Simulation summary

| formula | system | method | remark | result |
|---|---|---|---|---|
| hydroxylated (-111) surface of monoclinic HfO2 (2.3 terminal OH/nm², 2.3 bridging OH/nm², 2.3 H2O/nm²) | surface Hf atom (bonded to 6 O and H; 2.0 Å below the adsorbate-free surface's top heavy atom) beside the adsorbed product of the step O-H* + SiH3(NiPr2) → O-SiH3* + HNiPr2, θ = 0.76 nm⁻² | PBEsol ΔSCF on r²SCAN+rVV10 geometries | its lab check passed, but had no case like this; the product may have lower forms; less sure for a transition metal in a compound | XPS chemical shift of Hf 4f7/2 from the substrate component 0.23 eV |
| MgO(100) (clean surface) | Hf atom (in a molecule with no bond to the surface; bonded to 3 N and 5 C) of intact adsorbed HfCp(NMe2)3, θ = 0.71 nm⁻² | r²SCAN ΔSCF on r²SCAN+rVV10 geometries | not checked against measurements; less sure for a transition metal in a compound | Hf 4f7/2 core-level shift relative to Hf bonded to 3 N and 5 C in gas-phase HfCp(NMe2)3 0.44 eV; initial-state part of the Hf 4f7/2 shift (relative to Hf bonded to 3 N and 5 C in gaseous HfCp(NMe2)3) 1.24 eV; final-state (screening) part of the Hf 4f7/2 shift (relative to Hf bonded to 3 N and 5 C in gaseous HfCp(NMe2)3) -0.80 eV |